Computed values

r²SCAN predicts that Cr2FeIrN (Pmm2) has an E_form of -0.27 eV atom⁻¹.

r²SCAN predicts that Fe2RhPd intermetallic (#123) has an E_form of -0.13 eV atom⁻¹.

r2SCAN+rVV10 gives the potassium lanthanum protactinium selenide K2LaPaSe4 (#10) an E_form of -1.81 eV atom⁻¹.

r²SCAN predicts that GePoO4 (I41/amd) has an E_form of -1.42 eV atom⁻¹.

r²SCAN predicts that YGaSn intermetallic (#109) has an E_form of -0.52 eV atom⁻¹.

r²SCAN gives the lanthanum gadolinium oxide La5Gd3O12 (#1) an E_form of -3.68 eV atom⁻¹.

r²SCAN gives the copper manganese sulfide CuMnS4 (#14) an E_form of -0.45 eV atom⁻¹.

r²SCAN predicts that Y2MgPd intermetallic (#123) has an E_form of -0.49 eV atom⁻¹.